| Crystal | Space group | System | Functional | Remark | Result |
|---|---|---|---|---|---|
| Ni_Co defect 4.3 Å beneath the Co/Si-terminated (100) surface of CoSi | - | - | BEEF-vdW on rescaled rev-vdW-DF2 geometries | the same calculation in rev-vdW-DF2 missed its lab check on pure metals; the clean slab may be magnetic | substitution energy (Ni taken from ferromagnetic solid Ni, Co returned to ferromagnetic solid Co) 0.07 eV |
| inward diffusion of N at the W(110) surface | - | the most weakly bound atom of an adsorbed layer of 5.3 N atoms/nm² (3 per cell), with the others left on the surface, from its most stable site up to 2.15 Å deep to that 2.15 to 4.3 Å deep | BEEF-vdW + harmonic transition-state theory on rescaled rev-vdW-DF2 geometries and vibrations | not checked against measurements | log₁₀[k(200 °C)/s⁻¹] -9.4; log₁₀[k(300 °C)/s⁻¹] -5.5; log₁₀[k(400 °C)/s⁻¹] -2.8 |
| the reaction MoO3* → MoO2* + O* on Mo(110) | - | - | RPBE//rev-vdW-DF2 | - | intrinsic activation energy of the surface step, from the adsorbed reactant 0.40 eV; energy of the activated complex relative to the reactant in the gas phase -4.08 eV |
| amorphous InGaZnO4 of low density (5.24 g/cm³) | - | O atom (bonded to 1 In and 2 Ga; 2.76 Å from the defect) at an O vacancy holding one H (charge -1; as H on metal; the missing O was bonded to 1 Ga and 2 Zn; nearest metals Zn at 1.3 Å, Zn at 1.6 Å, Ga at 1.7 Å, In at 3.1 Å and Zn at 3.5 Å) | r²SCAN | not checked against measurements; a learned potential made the glass; metals trap two of the electrons, and in HSE06 such forms are almost never as stable as charge +1; without the cell's charged background, about 0.2 eV higher per unit of positive charge; with the core hole its sign may differ | O 1s binding energy shift in the initial-state approximation, relative to the O mean in the pristine film -0.63 eV; O 1s binding energy shift in the initial-state approximation, relative to the same atom without the defect -0.06 eV |
| in-plane diffusion of Ge in the Σ = 7 (321)[-111] symmetric tilt grain boundary of Al (fcc) | - | - | r²SCAN | this method missed its lab check | excess energy of Ge on a substitutional site over the most favorable Ge configuration there 0.00 eV; ΔE(Ge_Al–V_Al) vs. the lowest-energy Ge configuration there 0.29 eV; ΔE_int for Ge (interstitial or interstitialcy, relative to the most stable Ge state there) 0.30 eV |
| 5-fold site on the GaF3(01-12) surface | - | ligand transfer F* + SiCl2(CH3)2 → Cl* + SiFCl(CH3)2, which hands Cl to a top Ga atom (originally bonded to 5 F), surface area of 2.01 nm² per cell | r2SCAN+rVV10 | not checked against measurements; the ligand ends on another atom | E_rxn, isolated reactants to isolated products -0.68 eV; desorption energy of the volatile product 0.98 eV |
| 0.25 ML O(hcp)/Ru(0001) in the (2×2) phase | - | H2 adsorbed, A = 1.01 nm² per cell | r2SCAN+rVV10 | - | nearest-neighbor distance from the molecule's H to surface Ru 1.75 Å; relative lengthening of the adsorbate's most stretched H-H bond on adsorption 18 %; net Bader charge on the adsorbed molecule -0.02 e |
| hydroxylated α-Al2O3(0001) surface with 15.3 bridging OH groups per nm² | - | band of the O-H stretch of OH bonded to two Al (the lower in wavenumber of 2 such; 2 modes per cell) at the reacting site before the step O-H* + HfCl4 → O-HfCl3* + HCl, in-plane cell area of 1.4 nm² | PBEsol | - | mean length of the bonds involved in the stretch 0.973 Å |
| substrate-free Hf0.5Zr0.5O2 film with a thickness of 4 cation layers, cut parallel to the (010) plane of the polar Pca21 crystal | - | P ∥ c, alt. Hf/Zr planes, O swapped for 2 F on both sides, 2× per side per 27 Å² | one-shot HSE06 on r2SCAN+rVV10 orbitals and geometries | not checked against measurements; it may have no barrier to the lower form; only metastable | E_surf (mean of both faces, relative to the crystal and free HF and H2O at 0 K) -0.9 J/m2; energy measured from bulk monoclinic (P21/c) and reservoirs of free HF and H2O at 0 K -299.2 meV per cation; reaction energy relative to the bare film per O replaced by 2 F, consuming HF and releasing H2O (negative if favorable) -2.235 eV; shift in bulk-based ionization potential from the bare-slab value (averaged over both surfaces) 1.21 eV |
| Si(001)-2×1 surface with a single subsurface P atom beneath the reactive site, otherwise clean | - | reaction SiH2Cl* → SiH2* + Cl* (decomposition of an adsorbed fragment; the group's Cl moves to a surface Si atom that is three or more bonds from its site, and its Si atom bonds to a surface Si atom that is two bonds from its site) at the two atoms of one dimer (Si-SiH2Cl and Si-Cl), A = 2.36 nm² per surface cell | rev-vdW-DF2//r2SCAN+rVV10 | r2SCAN+rVV10 missed its lab check on barriers; a state with two lone dangling bonds may have a lower, spin-polarized form | activation energy 0.40 eV |
| amorphous oxide with a metal composition of In:Ga:Zn = 1:3:6 | - | O atom (bonded to 4 Zn; 2.51 Å from the defect) at an O vacancy holding two H (charge 0; as two H on metals; the missing O was bonded to 1 Ga and 3 Zn; nearest metals Ga at 1.9 Å, Zn at 2.0 Å, Zn at 2.0 Å, Zn at 2.3 Å and Ga at 3.4 Å) | LAK on r2SCAN geometries | such values missed their lab check; a learned potential made the glass | ¹⁷O QCC (C_Q) -3.00 MHz |
| TiRu | Pm-3m, no. 221 | substitutional Al on the Ti site, rich conditions defined by equilibrium with the elemental solids or by vacancy formation energies falling to zero, other intermetallic or compound phases disregarded | RPBE on r2SCAN geometries | not checked against measurements | solution energy of Al under Ru-rich conditions, relative to bulk Al -1.87 eV; solution energy of Al under Ti-rich conditions, relative to bulk Al -0.38 eV |